clean GaSb (110), neutral Be atom on Ga's site, surface cell area 1.58 nm² by r²SCAN+rVV10 → net atomic charge of Be from Bader analysis, top layer 1.46 e, Bader atomic charge of Be in layer 2 1.45 e, net Bader charge on the Be atom in the third atomic layer 1.46 e, q$_{Bader}$(Be), fourth atomic layer 1.47 e, net Bader charge on the Be atom in the sixth atomic layer 1.47 e